r2SCAN+rVV10 predicts that WF6 on clean Ir(111) (molecularly adsorbed at 0.98 per nm²) has a minimum non-bonding separation of adsorbate F from surface Ir of 2.87 Å and a largest W-F bond length change upon adsorption of 0.016 Å.